tetragonal AgCd2InSe4 (I-42m) by r²SCAN => formation energy -0.65 eV/atom
tetragonal Mo2SiP (P4mm) by GGA-PBEsol => formation energy -0.53 eV/atom
orthorhombic Ca3NbN3 (Cmcm) by SCAN (remark: doubtful: it includes the strain energy of another functional's geometry) => formation energy -1.20 eV/atom
monoclinic mercurous tungstate (Hg2WO4) (C2/c) by r²SCAN => formation energy -1.50 eV/atom; vs measured: Hg2WO4 (phase not stated): formation enthalpy -958 kJ/mol, or -1.42 eV/atom (298 K)
rhombohedral BaCdBiBr (R-3m) by r2SCAN+SOC => formation energy -1.30 eV/atom
trigonal HfVBr6 (P-31m) by rVV10 => formation energy -1.47 eV/atom
CaAuZn2Sn (I4mm) by vdW-DF-C09 (remark: doubtful: it relaxed to a cell whose proportions differ from the given one's by over 8%) => formation energy -0.38 eV/atom
HfZrMoN2 (R3m) by MS0 => formation energy -1.13 eV/atom